Calculations on BaPt2S3 [P41212] with r2SCAN (remark: signs depend on the cell's orientation) yield a piezoelectric strain coefficient (d14) of -0.1 pC/N.

With r2SCAN+rVV10 and r2SCAN, we obtain for ordered MgTe₀.₂₅Se₀.₇₅ [R3m] (remark: signs depend on the cell's orientation) a piezoelectric stress coefficient (e15) of -0.12 C/m², a piezoelectric stress coefficient (e22) of 0.17 C/m², a piezoelectric stress coefficient (e31) of -0.11 C/m² and a piezoelectric stress coefficient (e33) of 0.27 C/m².

Calculations on ordered HfAs₀.₅P₀.₅ [P6₃/mmc] with r2SCAN yield a resistivity rise at 300 K of 0.37 % per K, a resistivity at 77 K of 4.2 μΩ cm, a resistivity of 8nm wire along best of three axes at 300 K of 50 μΩ cm, a current weighted mean free path at 300 K of 13 nm, a Drude lifetime at 300 K of 20 fs and an electronic thermal conductivity by Wiedemann Franz at 300 K of 29 W/(m K).

With r2SCAN+U, we obtain for CaBi₂MnO₆ [R3] a highest phonon frequency of 666 cm-1, a highest longitudinal phonon frequency at gamma of 664 cm-1, a mean phonon frequency of 306 cm-1, a Debye temperature of the mean phonon frequency of 587 K, a widest phonon gap of 33 cm-1 and a zero point energy of 56.9 meV/atom.

Calculations on Ba(O₂)₂ (barium superoxide) [C2/c] with r2SCAN yield a formation energy of -1.21 eV/atom.

Calculations on BaNi₃V₂O₈(OH)₂ [R3̄m] with r2SCAN+U yield an isochoric specific heat at 298 K of 0.535 J/(g K).

Calculations on marcasite-type ruthenium ditelluride [Pnnm] with r2SCAN yield a band gap at 300 K in r2SCAN of 0.39 eV. As measured, RuTe2 (phase not stated) has a band gap of 0.25 eV.

With r2SCAN, we obtain for CaMg(TeO₃)₂ [C2/c] (remark: without LO-TO splitting) a highest zone-center phonon frequency of 831 cm-1.